Simulation summary

intermediate of the gas-phase silylation Ir(hfac)(CO)2 + SiH4 → Ir(SiH3)(CO)2 + Hhfac, singlet, whose only reacting bonds are the old Ir-O and the new Ir-Si; Hhfac: hexafluoroacetylacetone (enol), hfac: hexafluoroacetylacetonate by PBE0-D3(BJ)//ωB97X-D3(BJ) (remark: not checked against measurements) => enthalpy relative to the separated reactants at 298 K -37.2 kJ mol⁻¹
Si(110) surface with all other sites capped by H, gain peak (mostly the Ge-H stretch of GeH bonded to Ge and two Si) in the infrared difference spectrum (after less before, reacting groups only, field normal to the surface, 20 cm-1 line width) of the step GeH4(g) → GeH3* + H* (at two bonded surface atoms (bare Ge and bare Ge)), lateral cell size 1.3 nm² by r2SCAN+rVV10 (remark: the product may have lower forms) => harmonic frequency 2056 1/cm
β-Si3N4(10-10) with 4.5 NH2 and 4.5 NH per nm², O atom (in O2; bonded to O, and to Si of the surface; accepting an H bond from N) of reacted O3 (split into H2NO (with NH2 from the slab, with no bond to the surface) and O2 (on Si)), coverage 0.76 per nm² by r2SCAN ΔSCF on r2SCAN+rVV10 geometries (remark: not checked against measurements; other products may be lower; less sure, as electrons probably drifted into a level that the hole pulls down) => O 1s core-level shift (CLS) from O bonded to O in the free O₃ molecule -4.89 eV, O 1s binding-energy shift due to final-state effects (relative to O bonded to O in O₃ gas) -2.38 eV
SiFI* dissociation to SiI* + F* on the Ti₅Si₃(0001) surface exposing both Si and Ti by r2SCAN+rVV10//rev-vdW-DF2 (remark: not checked against measurements; run without spin, with rev-vdW-DF2's change with spin added; the program warned about an electronic state) => reaction energy at infinite separation of the adsorbed species -0.80 eV
8-formula-unit BaZrO₃ perovskite supercell with 1 Ta substituted for Zr and 1 N for O, most stable configuration found, fully relaxed cell, P4 symmetry by r2SCAN+rVV10 (remark: not checked against measurements; its symmetry isn't settled) => ECN of Zr 6, maximum displacement d_max of Zr from its ideal site 0.02 Å, average length of the bonds to tantalum 2.020 Å, shortest bond distance involving tantalum 1.894 Å, ECN of Ta 5.6, maximum displacement d_max of Ta from its ideal site 0.13 Å
4H-SiC, (Si_C + Ti_Si) complex, 4H polytype, charge +1, spin 1/2, on the quasi-cubic site of C and the quasi-cubic site of Si, about C3v symmetry, nucleus: Si with 4 C at 1.84 to 1.98 Å and 1 Ti at 2.57 Å, 4.62 Å from the atom with the most spin, mean of 3 alike by PBEsol on HSE06 geometries (remark: the isotropic part lacks core polarization) => ²⁹Si isotropic hyperfine coupling constant -2.04 MHz, b(²⁹Si) (A∥ = a + 2b) -3.13 MHz
reaction Co(acac)2(g) + CH3CH(CH3)OH(g) → Co(s) + CH3C(CH3)O(g) + 4 C2H4(g) + 2 CO2(g), acac: acetylacetonate by optB88-vdW//rev-vdW-DF2 (remark: this method missed its lab check, putting depositions too far uphill) => electronic energy change of the reaction, ΔE 2.74 eV, Gibbs free energy of reaction at 200 °C and 1 bar partial pressure of each gas -1.46 eV, Gibbs free energy of reaction at 300 °C and 1 bar partial pressure of each gas -2.25 eV, Gibbs free energy of reaction at 400 °C and 1 bar partial pressure of each gas -3.03 eV
ZrO₂ (P4₂/nmc), tetragonal phase, tensile loading in the [100] direction, all other stress components relaxed by r2SCAN => small-strain Young's modulus 235 GPa
reaction Ni(CH2CHCH2)(Cp)* → Ni(cyclo[CCHCHCHCH])(CH2CHCH2)* + H* on Ni-terminated δ-Ni2Si(100) (axes b < a < c) precovered with 2.9 N(CH3)2 per nm², simulation cell of 1.05 nm² in the surface plane by harmonic transition-state theory on rev-vdW-DF2 (remark: this method missed its lab check on clean surfaces' barriers; the layer rearranges into a higher form than its reference, and a lower one may exist; an adsorbate's ring lies on the surface, and has nearly left its metal; may be too fast, as any rise to the separated fragments isn't counted) => base-10 logarithm of the forward reaction rate constant in s⁻¹ at 200 °C 6.0, base-10 logarithm of the forward reaction rate constant in s⁻¹ at 300 °C 7.5, base-10 logarithm of the forward reaction rate constant in s⁻¹ at 400 °C 8.5
SiO₂(101) (α-cristobalite, 4.9 single silanols/nm²), band of the Si-O stretch of OH bonded to Si (the lower in wavenumber of 2 such; one mode per cell) at the reacting site before the step O-Hf(C5H5)(NMe2)2* → O-HfH(C5H5)(NMe2)* + MeN=CH2 (earlier: HfCp(NMe2)3 binds at O-H and loses NMe2 as HNMe2), lateral cell size 1.6 nm² by rev-vdW-DF2 => average interatomic distance in the bonds that stretch 1.648 Å
wurtzite AlN (P6₃mc), (Be_Al + C_N) complex, charge -1, spin 1/2, about C3v symmetry, nucleus: C with 3 Al at 1.90 Å, part of the defect and with the most spin by r2SCAN on HSE06 geometries (remark: in a test radical the isotropic part was over 25% off the all-electron value) => ¹³C isotropic hyperfine parameter a_iso 82.4 MHz, axial component b of the carbon-13 hyperfine tensor (A∥ = a + 2b) 56.8 MHz
amorphous indium-gallium oxide (2:1 In:Ga), O atom (neighbours Ga at 1.80 Å (which has 4 O), Ga at 1.82 Å (4 O), In at 2.20 Å (6 O); 2.54 Å from the defect) at an O vacancy (charge +2; the missing O was bonded to 1 In and 2 Ga; nearest metals Ga at 2.6 Å, In at 2.7 Å, In at 2.9 Å, Ga at 2.9 Å and Ga at 3.5 Å), broadening = 1 eV, energy calibrated to expt. ZnO peak by r2SCAN with a full core hole (remark: not checked against measurements; a learned potential made the glass; includes a lasting rearrangement of the glass) => oxygen K-edge photoabsorption cross section at peak 1 of 3 0.92 Mb, O K-edge XAS intensity at the top of peak 2 of 3 (as a cross section) 0.96 Mb, σ_peak (O K-edge XAS, peak 3 of 3) 0.92 Mb
TaC (Fm3̄m), Pd_C defect, chemical-potential range limited by precipitation of the pure elements or by vacancies forming spontaneously, without other compounds as competing phases by PBEsol on r2SCAN geometries (remark: not checked against measurements) => solution energy of Pd under Ta-rich conditions, relative to bulk Pd 3.47 eV, solution energy of Pd under C-rich conditions, relative to bulk Pd 3.90 eV
Mo₃Al (Pm3̄n), Zn_Mo defect by optB86b-vdW on r2SCAN geometries (remark: not checked against measurements) => defect formation energy of dissolved Zn, chemical potentials fixed by bulk Zn and bulk Mo 1.62 eV
gas-phase silylation reaction SiF₄ + Si₂Cl₆ → SiCl₃SiF₃ + SiCl₃F by PW6B95-D3(BJ)//ωB97X-D3(BJ) (remark: not checked against measurements) => 298 K reaction enthalpy 23.8 kJ mol⁻¹
amorphous gallium-zinc oxide (2:1 Ga:Zn), O atom (bonded to 2 Ga; to 3 Ga without the defect; 3.10 Å from the defect) at interstitial H (charge -1; as H on metal; nearest metals Ga at 1.6 Å, Zn at 2.1 Å, Ga at 2.3 Å, Ga at 2.9 Å and Ga at 3.1 Å) by HSE06 on r2SCAN geometries (remark: such values missed their lab check; a learned potential made the glass; usually not the lowest form at this charge; includes a lasting rearrangement of the glass) => electric quadrupole coupling constant C_Q of the O-17 nucleus 5.42 MHz
a-InGaZnO (In:Ga:Zn = 4:2:3), In atom (with a share of the trapped electrons; neighbours O at 2.08, 2.15 and 2.16 Å; nearest metal In at 2.83 Å; 4.87 Å from the defect) at interstitial H (charge -1; as a hydroxyl; nearest metals Zn at 2.4 Å, In at 2.7 Å, In at 2.8 Å, In at 2.8 Å and Ga at 3.4 Å) by LAK on r2SCAN geometries (remark: such values missed their lab check, which had only other elements; a learned potential made the glass; it may ionize in a larger cell; metals trap two of the electrons, and in HSE06 such forms are almost never as stable as charge +1; includes a lasting rearrangement of the glass) => ¹¹⁵In nuclear quadrupole coupling constant (C_Q) 285 MHz, asymmetry ηQ of the quadrupole coupling tensor 0.84
CuAu-ordered Ga₀.₅Al₀.₅As, Nb_Ga defect, alloy with ordered site occupancies by G0W0@r2SCAN + r2SCAN relaxation energies (remark: less sure for a partly filled d or f shell; a charge may not be stable; not converged with the cell's size; not checked against measurements) => double donor level (2+/+) above Ev 0.25 eV
β-Ga₂O₃ (C2/m), (Al_Ga + Li_Ga) complex, charge -1, spin 1/2, on the Ga site with 4 O at a mean 1.84 Å and the Ga site with 6 O at a mean 2.00 Å, about C1 symmetry, nucleus: Al with 6 O at 1.78 to 2.05 Å, part of the defect, 4.31 Å from the atom with the most spin by DD-PBE0 on HSE06 geometries (remark: the isotropic part lacks core polarization) => isotropic component of the aluminum-27 hyperfine interaction -0.57 MHz, axial part b of the aluminum-27 hyperfine interaction (A∥ = A_iso + 2b) 0.25 MHz
individual Ge atom on the (0001) surface of Zr by RPBE (remark: not checked against measurements; the program warned about an electronic state; the slab's magnetism may be an artefact) => adatom adsorption energy E_ads (gas-phase atom as zero, negative if bound) -4.120 eV
Hf₀.₇₅Zr₀.₂₅O₂:Ti (Pca2₁, Ti on 6.25% of cation sites), zero stress, one Hf₂₃Zr₇Ti₂O₆₄ SQS supercell, coherent switching, oxygen moving across the cation planes, Pbcm pathway by LDA (remark: not checked against measurements) => ferroelectric switching energy barrier 141.9 meV per formula unit, end-point energy difference of the switching path (final minus initial) at fixed dopant arrangement -0.3 meV per formula unit, spontaneous polarization Ps (half the switched charge along c) 67.3 μC cm⁻²
post-reaction complex for the gas-phase ligand metathesis NiHCl + AlH₃ → NiH₂ + AlH₂Cl, multiplicity = 3 by r2SCAN-D4//ωB97X-D3(BJ) (remark: not checked against measurements) => enthalpy relative to the separated reactants at 298 K -196.5 kJ mol⁻¹
an extra Rh atom in amorphous In2O3, charge -1, Fermi level at mid-gap, mean over cells' lowest sites by PBEsol on r2SCAN geometries (remark: not checked against measurements; a learned potential made the glass; charge or spin leaves the guest in some cells) => formation energy in the Rh-rich limit (bulk Rh reference) 1.29 eV, solution energy relative to a free Rh atom -5.38 eV
V_N–F pair near the Si₃N₄/GaN heterointerface on the polar faces, Si₃N₄/GaN interface #2 (N-polar, (0001̄)), 1.4 Å on the amorphous Si₃N₄ side by TASK (remark: one site in one model; shallow levels aren't counted) => lowest-energy charge state with the Fermi level at the GaN valence band edge 2 e, stable charge q at the GaN conduction-band edge Fermi level position 0.00 e
single Sb atom adsorbed at an A-type, square-microfaceted step of Zn(0001) by transition-state theory on r2SCAN+rVV10 (remark: this method missed its lab check on barriers; only a scale, as the barrier is under 3 kT) => hop frequency per pathway on the terrace at 250 °C 1.1e+11 s⁻¹, hop frequency per pathway on the terrace at 400 °C 2.1e+11 s⁻¹
amorphous Ta₂O₅ surface at a coverage of 4.7 OH per nm², Hf atom (in C6H16HfN2; bonded to 2 N, and to 3 O of the surface) of the adsorbed product of the step O-H* + O-Hf(NEtMe)3* → (O)2Hf(NEtMe)2* + HNEtMe (earlier: Hf(NEtMe)4 binds at O-H and loses NEtMe as HNEtMe), surface coverage 0.79 nm⁻² by HSE06 ΔSCF on r2SCAN+rVV10 geometries (remark: not checked against measurements; one small patch, and a learned potential made the glass; the surface is metastable, as it has a lower form; the product may have lower forms; less sure for a transition metal in a compound) => Hf 4f7/2 binding energy minus that of Hf coordinated to 4 N in gas-phase TEMAHf 0.30 eV
interstitial nitrogen impurity just beneath the (0001) face of titanium, N areal density 1.9 nm⁻², energetically preferred site between 2.15 and 4.3 Å deep by rev-vdW-DF2 (remark: magnetic, but relaxed without spin) => ν_min(N) (lowest of 3 modes, fixed host) 529 1/cm, N vibrational frequency (second highest of three modes, frozen lattice) 532 1/cm, N vibrational frequency (highest of three modes, frozen lattice) 555 1/cm
Zn2SnO4 (P4122) with Zr on 3.12% of the Zn sites (7.7×10²⁰ cm⁻³), periodic array of neutral dopants, site beside 6 O, at the undoped r2SCAN lattice, site symmetry 2, no spin-orbit coupling by r2SCAN (remark: not checked against measurements; another form is close in energy, and other methods may prefer it) => ratio of doped to pristine band group velocity at the Fermi level, with supercell folding corrected for 0.98, Bloch character of the unfolded band at the Fermi energy 98 %, proportion of the band's wavefunction weight on Zr sites at E = EF 0.5 %, fraction of the band on the replaced host atom prior to doping, at the Fermi surface 0.5 %
Ru(0001) slab with an ordered (2×2) overlayer of O adatoms in threefold hcp positions (¼ monolayer), C atom (in CH3; bonded to 3 H, and to Ru of the surface) of reacted Hf(MeCp)2Me(OMe) (split into C13H17HfO (on O) and CH3 (on Ru)), surface coverage 0.57 nm⁻² by r2SCAN+rVV10 (remark: other products may be lower) => bond length d(C-H) 1.09 Å, r(C_ads–Ru_surf) 2.13 Å, height above the topmost non-hydrogen atom of the adsorbate-free surface 0.9 Å
reactant complex of the gas-phase protonolysis Pt(acac)2 + (CH₃)₂NNH₂ → Pt(CH₃N(CH₃)NH)(acac) + Hacac, singlet; Hacac: acetylacetone (enol), acac: acetylacetonate by ωB97X-D3(BJ) => Pt-O internuclear distance for the bond broken in going from reactants to products 1.99 Å, platinum-oxygen bond order from Mayer analysis for the bond that the reaction breaks 1.20, H-N internuclear distance for the bond broken in going from reactants to products 1.02 Å, hydrogen-nitrogen bond order from Mayer analysis for the bond that the reaction breaks 0.99, Pt–N separation for the bond created by the reaction 4.32 Å, Mayer bond order for the platinum–nitrogen bond established in the course of the reaction 0.00
the gas-phase dissociation CoCp(chd)⁺ → CoCp + chd⁺, chd: 1,3-cyclohexadiene by ωB97M-V//ωB97X-D3(BJ) (remark: not checked against measurements; the double hybrid and the other functionals disagree) => 0 K dissociation energy 3.90 eV
homogeneous gas-phase protolytic reaction between GaHF₂ and H₂ producing GaH₂F and HF by transition-state theory with Eckart tunneling on PW6B95-D3(BJ)//ωB97X-D3(BJ) (remark: the same calculation in ωB97M-V missed its lab check on rates) => log10 k at 100 °C (high-pressure limit, k in cm³ molecule⁻¹ s⁻¹) -26.4, log10 k at 200 °C (high-pressure limit, k in cm³ molecule⁻¹ s⁻¹) -23.3, log10 k at 300 °C (high-pressure limit, k in cm³ molecule⁻¹ s⁻¹) -21.2, log10 k at 400 °C (high-pressure limit, k in cm³ molecule⁻¹ s⁻¹) -19.8